- lutetium (Lu) (#194), (0001)-oriented surface, film 13.7 angstroms in thickness: PBE workfunction 3.33 eV; vs experiment: Lu (P63/mmc): work function = 3.14 eV (thermionic)
- CoCuSi2(010) surface (#26), film 11.3 angstroms in thickness: PBEsol density of electronic states g(E) within roughly 0.2 eV on either side of the Fermi level 0.502 states/eV per atom
- InGaBAl3P6 (#8): rSCAN (remark: doubtful: it includes the strain energy of another functional's geometry) E_form -0.47 eV per atom
- β-platinum(II) iodide(010) surface (#14), film 17.0 angstroms in thickness: PBEsol ionization potential (IP) 5.53 eV
- Ge7Si (R3), As substituting for Ge (site 2 of 3), 1 in 28: GFN1-xTB (tight binding) density of electronic states g(E) within roughly 0.4 eV on either side of the Fermi level 0.235 states/eV per atom
- tantalum pentoxide (Ta2O5) (#59), (010)-oriented surface, film 19.5 angstroms in thickness: MACE-MPA-0 (machine-learned potential) γ_surf 0.69 J/m2
- MoSeS (C2/m), sheet, 1 layer: HSE06@PBE ionization potential (IP) 5.71 eV
- ScNbSi2 (#31): PBE E_form -0.74 eV per atom
- ZrTi4N5(001) surface (#87), film 8.6 angstroms in thickness: PBEsol average nearest-neighbor distance ⟨dNN⟩ 2.032 Å, z_max − z_min of the slab's atomic positions 6.568 Å, shortest nearest-neighbor distance 1.963 Å
- Al2Cl5F (#139): r2SCAN (remark: doubtful) directional harmonic mean hole mass ⟨1/mh*⟩⁻¹ 0.877 mₑ
- Co2PtNi (#47): PBEsol density of electronic states g(E) within roughly 0.4 eV on either side of the Fermi level 1.150 states/eV per atom, spin polarization ratio near the Fermi energy -63.50 %, isotropic shear modulus μ (Hill approximation) 121.4 GPa, Hill-averaged Young's modulus 312.4 GPa, highest spin moment of any atom 1.772 Bohr magnetons, Hill-averaged Poisson ratio 0.287
- Zn5S3Se2 (Cm), Cl substituting for S (site 2 of 3), 1 in 9: LDA (remark: doubtful: it includes the strain energy of another functional's geometry) substitution energy E_sub 1.63 eV
- TlInAl2Br8 (#2), 2D sheet, 1L: rev-vdW-DF2 E_form -1.10 eV per atom
- Ta2NbC3 (#164): SevenNet-0 (machine-learned potential) lowest optical phonon frequency at Γ (imaginary shown as negative) 78.32 cm-1
- Y4SeSTe4 (#44): optB86b-vdW volume 34.3 A^3/atom
- γ-molybdenum monocarbide(11-20) surface, film 5.8 angstroms in thickness: r2SCAN workfunction 4.26 eV; vs experiment: MoC (phase not stated): work function = 3.8 eV
- BeNi3Al2(010) surface (#65), film 12.0 angstroms in thickness: PBE workfunction 4.63 eV
- Ga2AlAs3 (#44), neutral aluminum antisite on the gallium site (Al_Ga), 30-atom supercell, elemental reference states: r2SCAN (remark: doubtful: it includes the strain energy of another functional's geometry) defect formation energy -0.35 eV
- Ga8P5N3 (#139): MACE-MPA-0 (machine-learned potential) highest Gamma-point phonon wavenumber of the calculated cell 268.8 cm-1
- CaPbZrTiO6 (#6): MACE-MPA-0 (machine-learned potential) (remark: doubtful: it relaxed to a cell whose proportions differ from the given one's by over 8%) bulk modulus B0 74 GPa
- InGaBAs3(11-20) surface (#156), film 5.9 angstroms in thickness: PBE E_vac − E_CBM 4.60 eV
- SrPbF4 (R-3m), (11-20) surface, 8.4 Å film: LDA calculated band gap Eg 4.74 eV
- K4ZnP2(11-20) surface (#166), film 5.7 angstroms in thickness: PBE average nearest-neighbor distance ⟨dNN⟩ 2.772 Å, z_max − z_min of the slab's atomic positions 3.411 Å, shortest nearest-neighbor distance 2.217 Å
- CsKAgSbCl6 (F-43m): PET-OMAD-S (machine-learned potential) E_form -1.29 eV per atom